{"compound": "CsBeF3", "space_group": "Pnma", "method": "DFT-r2SCAN", "density [g/cm³]": 3.62, "energy above competing phases [meV/atom]": -1, "cohesive energy [eV/atom]": 4.81}
{"compound": "iron(II) oxide", "space_group": "C2/c", "method": "B3LYP", "magnetic moment [μB per atom]": 0.0}
{"compound": "Cs2K3Cu7P4", "space_group": "P3m1", "method": "DFT-r2SCAN", "volume [Å³ per atom]": 25}
{"compound": "SnOsS", "space_group": "P21/c", "method": "r2SCAN+rVV10", "volume [Å³ per atom]": 18}
{"compound": "MnSnO2(OH)2", "space_group": "Pc", "method": "r2SCAN+rVV10", "largest atomic moment [μB]": 4.12, "magnetisation [T]": 0.00, "lead of parallel spins over the best other order [meV per magnetic atom]": -23}
{"compound": "Hf2Ti2SbAs", "space_group": "P4mm", "method": "DFT-r2SCAN", "formation energy [eV per atom]": -0.8}
{"compound": "hexagonal calcium hydride", "method": "DFT-r2SCAN", "formation energy [eV per atom]": -0.6, "experimental value": "CaH2 (orthorhombic, Pnma): formation enthalpy -181.5 kJ/mol"}
{"compound": "Rh2HgBi6", "space_group": "R-3", "method": "r2SCAN+D4", "volume [Å³ per atom]": 26}